{"compound": "S4SrW", "space_group": "I4_1/a", "method": "mBEEF", "m_h* (harmonic average over directions) [m0]": 1.750}
{"compound": "AgNa2NbO4", "space_group": "I-42m", "method": "r2SCAN", "m_h* (harmonic average over directions) [m0]": 2.209}
{"compound": "As4GeSTe6", "space_group": "P-3m1", "method": "r²SCAN+rVV10", "m_h* (harmonic average over directions) [m0]": 0.227}
{"compound": "BaCaS4Sr2", "space_group": "P2/m", "method": "AM05", "m_h* (harmonic average over directions) [m0]": 0.521}
{"compound": "NaSScSe", "space_group": "P3m1", "method": "WC", "remark": "doubtful", "m_h* (harmonic average over directions) [m0]": 0.435}
{"compound": "SrCd2PbTeSe3", "space_group": "Pm", "method": "r²SCAN+rVV10", "m_h* (harmonic average over directions) [m0]": 0.573}
{"compound": "Cd4HgSe2Te3", "space_group": "R3m", "method": "r2SCAN", "m_h* (harmonic average over directions) [m0]": 0.135}
{"compound": "Br5N2P", "space_group": "P1", "method": "HSE06+D3(BJ)", "remark": "doubtful", "m_h* (harmonic average over directions) [m0]": 1.561}
{"compound": "AsFrNa2Se4", "space_group": "I-42m", "method": "r²SCAN+D3(BJ)", "remark": "doubtful", "m_h* (harmonic average over directions) [m0]": 2.414}
{"compound": "Cu3FrS2", "space_group": "P-3m1", "method": "TM", "m_h* (harmonic average over directions) [m0]": 0.608}
{"compound": "CuGaCl4", "space_group": "I-4", "method": "PBEsol", "remark": "doubtful: two programs disagree under PBEsol", "m_h* (harmonic average over directions) [m0]": 4.224, "Voigt-Reuss-Hill Poisson ratio ν_VRH": 0.172}
{"compound": "rubidium lithium molybdate (RbLiMoO4)", "space_group": "I-4", "method": "r2SCAN", "remark": "doubtful", "m_h* (harmonic average over directions) [m0]": 5.015}
{"compound": "Na2S3SeSiSr", "space_group": "Cm", "method": "r2SCAN", "m_h* (harmonic average over directions) [m0]": 1.176, "VRH shear modulus G [GPa]": 19.56, "polycrystalline Young's modulus (Hill) [GPa]": 47.63, "Voigt-Reuss-Hill Poisson ratio ν_VRH": 0.218, "polycrystalline P-wave velocity [km/s]": 4.234}
{"compound": "As2CdP2SnSr4", "space_group": "Pm", "method": "HSE06", "remark": "doubtful", "m_h* (harmonic average over directions) [m0]": 0.870}
{"compound": "O2PSY", "space_group": "P3m1", "method": "r²SCAN+rVV10", "remark": "doubtful", "m_h* (harmonic average over directions) [m0]": 1.381}
{"compound": "Cl6CoSn", "space_group": "R-3", "method": "HSE06", "m_h* (harmonic average over directions) [m0]": 3.400, "max. atomic spin moment m_s [μ_B]": 2.651}
{"compound": "RbScC2O6", "space_group": "R-3", "method": "r2SCAN", "remark": "doubtful", "m_h* (harmonic average over directions) [m0]": 3.508}
{"compound": "CaMgTe2", "space_group": "R-3m", "method": "LDA", "m_h* (harmonic average over directions) [m0]": 0.313, "VRH shear modulus G [GPa]": 28.52, "polycrystalline Young's modulus (Hill) [GPa]": 71.63, "c11 [GPa]": 84.57, "c12 [GPa]": 28.86}
{"compound": "Al2As4SnZn", "space_group": "I-42m", "method": "r2SCAN", "m_h* (harmonic average over directions) [m0]": 0.179}
{"compound": "CaCl6SbTl", "space_group": "P312", "method": "LDA", "m_h* (harmonic average over directions) [m0]": 1.415}
{"compound": "CaMoO8SrW", "space_group": "I-4", "method": "LDA", "m_h* (harmonic average over directions) [m0]": 2.386}
{"compound": "CsNa2O6RbZr2", "space_group": "Amm2", "method": "r²SCAN+D3(BJ)", "remark": "doubtful", "m_h* (harmonic average over directions) [m0]": 1.844}
{"compound": "Li2NaO4V", "space_group": "I-42m", "method": "LMBJ", "remark": "doubtful", "m_h* (harmonic average over directions) [m0]": 4.913}
{"compound": "AsMgO3", "space_group": "R-3", "method": "r2SCAN", "m_h* (harmonic average over directions) [m0]": 2.081}